Computed values

r²SCAN+SOC predicts that positive charge carriers (holes) in LaTe$_{3}$ in Cmcm (remark: The undoped crystal's own electrons and holes change the coefficient by 10 μV/K or more up to 10²¹ per cm³ at 300 K, up to 10²¹ at 600 K and up to 10²¹ at 900 K, and the second set's often at heavier doping and lower temperature too. Those values, of which some even have their sign reversed, hang on the overlap, and on giving electrons and holes the same relaxation time. r2SCAN can close a real gap. HSE06 gives these bands no gap) has a Seebeck coefficient at 600 K (doping 1e+19 per cm³) of -4 μV/K, a Seebeck coefficient at 600 K (doping 1e+20 per cm³) of -4 μV/K and a Seebeck coefficient at 600 K (doping 1e+21 per cm³) of -5 μV/K.

DFT-r2SCAN predicts that NiIr$_{2}$Ge$_{3}$ in R$\bar{3}$c has a field gradient Vzz (Ir) of -24.1 ×10²¹ V/m² and a field gradient's asymmetry (Ir) of 0.00.

r²SCAN+rVV10 gives 193Ir Mössbauer spectroscopy of IrV$_{2}$S$_{6}$ in P$\bar{1}$ a quadrupole splitting (Ir) of 1.66 mm/s, a field gradient Vzz (Ir) of 10.5 ×10²¹ V/m² and a field gradient's asymmetry (Ir) of 0.38.

r²SCAN+rVV10 with HSE06 band edges predicts that Ca$_{2}$AsI(10$\bar{1}$1)/CaAl$_{4}$O$_{7}$(11$\bar{1}$) has a valence offset (film less substrate) of 3.13 eV and a conduction offset (film less substrate) of -0.64 eV.

r²SCAN+U predicts that NiMnP$_{2}$O$_{7}$ in C2 (at 300 kelvin) has a four phonon percent of heat carrying phonons scattering of 36.

r²SCAN+rVV10 gives Sr$_{6}$As$_{3}$O in Cmc2$_{1}$ a states at Fermi level of 0.23 per eV per atom and an unenhanced Sommerfeld coefficient of 5.3 mJ/(mol K²).

DFT-r2SCAN gives NiIrO$_{4}$ in Cmmm a Curie Weiss temperature of 82 K and a slowest magnon speed of 18 km/s.

r²SCAN+SOC predicts that free carriers (electrons) in BaSrAuN in Cmcm (remark: The undoped crystal's own electrons and holes change the coefficient by 10 μV/K or more up to 10¹⁸ per cm³ at 300 K, up to 10²⁰ at 600 K and up to 10²⁰ at 900 K, and the second set's often at heavier doping and lower temperature too. Those values hang on the gap, and on giving electrons and holes the same relaxation time. r2SCAN usually makes a gap too narrow) has a highest power factor over relaxation time (with a coefficient of at least 100 microvolt per K, 900 K) of 21 ×10¹⁰ W/(m K² s).